Within PBE+D3(BJ), MnCo2O6 in #12 is found to have a density of states within about 0.2 eV of the Fermi level of 0.741 states/eV per atom, a spin polarisation near the Fermi level of -34.18 % and a largest spin moment on one atom of 2.658 μB.
Si2CGe in P3m1 was studied in AM05, where its density of states within about 0.2 eV of the Fermi level equals 0.260 states/eV per atom and its mean Fermi velocity equals 5.683 10⁵ m/s.
Within SCAN, dhcp aluminium is found to have a density of states within about 0.2 eV of the Fermi level of 0.385 states/eV per atom and a mean Fermi velocity of 13.43 10⁵ m/s.
A 2D sheet of TaAsBr in #160 (1 ML) was studied in PBE+rVV10L, where its density of states within about 0.2 eV of the Fermi level equals 1.045 states/eV per atom.
Within rev-vdW-DF2, a (11-20) slab of molybdenum monophosphide in #187 (8.1 Å thin film) is found to have a density of states within about 0.2 eV of the Fermi level of 0.966 states/eV per atom.
TaNbWS6 in Cm was studied in PBE+D3(BJ) (remark: doubtful), where its density of states within about 0.2 eV of the Fermi level equals 0.247 states/eV per atom.
A (110) slab of TiTaRu2 in #123 (8.7 Å thin film) was studied in LDA (remark: doubtful), where its density of states within about 0.2 eV of the Fermi level equals 0.760 states/eV per atom.
Within PBEsol, the (0001) surface of TaGe2 in P6222 (4.5 Å film) is found to have a density of states within about 0.2 eV of the Fermi level of 0.646 states/eV per atom.